Compound & System & Functional & Remark & Electric quadrupole interaction constant C_Q(⁶⁷Zn) [MHz] \\
\hline
glassy InGaZnO$_{4}$ & Zn atom (bonded to 5 O at 1.95 to 2.37 Å), defect-free, melt-quenched sample 7 & LAK on r²SCAN geometries & such values missed their lab check; a learned potential made the glass; the sign means little, as η is near 1 & 13.7 \\